First-principles data

Calculations on Cd2Te3Br4 [P-3m1] with r2SCAN+D4 yield a calculated minimum vertical gap between the valence and conduction bands of 0.87 eV.
With r2SCAN+rVV10, we obtain for galena (lead sulfide) [Fm-3m] a ρ_calc of 7.58 g cm⁻³ and a cohesive energy of 3.76 eV per atom. In the lab, it shows a density of 7.5 g/cm³ (cubic) and a cohesive energy of 135.9 kcal/mol, or 2.947 eV per atom (NaCl type).
Calculations on LiCuAs2 [Pna2_1] (temperature: 900, bands: hse06, carriers: electrons, doping: 19) with phonons at Γ and the response to a field (r2SCAN) yield a low-frequency dielectric constant used as input to AMSET of 18.9 and an effective polar optical phonon energy ħω_po of 28 meV.
With Boltzmann equation in r2SCAN, we obtain for BeAlSiO3N [P2_1/m] (temperature: 300, grain: 20) a directionally averaged lattice thermal conductivity κL at 300 K from the r2SCAN phonon BTE of 78.66 W/(m·K), a r2SCAN BTE phonon thermal conductivity κph in the direction of poorest heat conduction at 300 K of 52.49 W/(m·K), a highest-to-lowest directional ratio of lattice thermal conductivity κl at 300 K obtained by solving the BTE with r2SCAN force constants of 2.41, an average phonon linewidth-to-frequency ratio at 300 K from the Boltzmann transport equation with r2SCAN of 0.40 %, a relative coherence contribution to the lattice thermal conductivity at 300 K (BTE, r2SCAN) of 0.00 % and an average lattice thermal conductivity at 300 K for a grain size of 20 nm (r2SCAN) of 17.4 W/(m·K).
With r2SCAN, we obtain for CoAlB4 [Cmmm] an average volume per atom of 8.1 Å^3/atom.
Calculations on MnZnAl3Sb3Te2 [R3m] (gap: HSE06, wavelength: 248, thickness: 500) with r2SCAN+rVV10 with independent particles and HSE06's gap yield an optical absorption coefficient α at 248 nm of 143.75 per μm, a theoretical maximum solar cell efficiency for a film 500 nm thick of 17.5 % and an electronic contribution to the relative permittivity at the independent-particle level of 8.83.
Calculations on the (20-1) surface of TaSb2 [C2/m] with r2SCAN yield a surface energy γ of 0.80 J/m^2.
Calculations on Rb6MgTl6Sn6 [R-3] with r2SCAN yield a bulk modulus of 15 GPa.